| Compound | Space group | Functional | Density of electronic states g(E) within roughly 0.2 eV on either side of the Fermi level [states/eV per atom] |
|---|---|---|---|
| Sc2Y6CN | P4/mmm | HSE06 | 0.901 |